Compound; Symmetry; System; Theory; Bond distance r_Li–F (bond with the largest elongation, shear strain 0%) [Å]; Bond distance r_Li–F (bond with the largest elongation, shear strain 1.4%) [Å]; Bond distance r_Li–F (bond with the largest elongation, shear strain 3.5%) [Å]; Bond distance r_Li–F (bond with the largest elongation, shear strain 7%) [Å]; Bond distance r_Li–F (bond with the largest elongation, shear strain 10.5%) [Å]; Bond distance r_Li–F (bond with the largest elongation, shear strain 14%) [Å]
cubic lithium fluoride; Fm3̄m; under (111)[112̄] shear, all other stress components relaxed; DFT (r2SCAN); 1.995; 2.002; 2.014; 2.036; 2.059; 2.084